compound & symmetry & system & functional & remark & result \\
\hline
ordered In0.375Ga0.125Al0.5N & Cm & neutral V_Al (site 3 of 4), 32-atom host supercell, chemical potentials taken from the elemental phases & PET-OMat-S (machine-learned potential) & - & defect formation energy 8.28 eV \\
Nb2Ta2CN & P3m1 & - & DFT (PBEsol) & - & bulk modulus B0 261 GPa \\
cesium nonachlorodibismuthate (Cs3Bi2Cl9) & P321 & (10-11) surface, film 10.8 angstroms in thickness & PBEsol+D3 & doubtful: it includes the strain energy of another functional's geometry & surface energy per unit area 0.23 J/m² \\
Zn5Sr2Ge3 & Cmm2 & Al_Zn (next to 1 Ge and 4 Zn), 1 in every 15 substituted & hybrid DFT (HSE06) & - & density of states N(E) averaged over approximately EF ± 0.4 eV 0.196 states/eV per atom \\
PtSeTe & C2/m & Ga substituting for Pt (next to 6 Se), 1 in 12 & r²SCAN+D3(BJ) & - & substitution energy -0.51 eV \\
PtRb2Br2I4 & I4/mmm & Se_Br, 1 in every 8 substituted & DFT (r2SCAN) & - & net magnetic moment of the simulation cell (spin only) 1 Bohr magnetons; largest local spin magnetic moment μ_spin 0.520 Bohr magnetons \\
SnCd2Br6 & C2/m & neutral Sn_Cd, 36-atom host supercell, chemical potentials taken from the elemental phases & HSE06+D3(BJ) & doubtful: it includes the strain energy of another functional's geometry & defect formation energy 0.63 eV \\
hexagonal YGaO3 & P63cm & Re substituting for Ga, 1 in 6 & DFT (r2SCAN) & - & a 6.088 Å; c-axis length 11.67 Å; mean dopant–neighbour distance over the 5 closest atoms 2.113 Å; change in cell volume per atom 1.865 % \\
MoTa3 & Pmma & - & WC & doubtful: it includes the strain energy of another functional's geometry & formation energy from the elements -0.09 eV/atom \\
BiBaK & - & (11-20) slab, roughly 12 Å in thickness, outermost K sites occupied by Rb & DFT (r2SCAN) & - & valence band maximum below the vacuum level 2.34 eV \\
Rb3Tl3Cl2Br4 & Cm & - & DFT (r2SCAN) & - & cell volume per atom 37.6 Å3/atom \\
AlMn2 & I4/mmm & - & DFT (PBEsol) & - & cell volume per atom 11.3 Å3/atom \\